DFT results

r2SCAN meta-GGA gives Ge3SnI8 in P3m1 a mh* (harmonic average over directions) of 3.295 mₑ.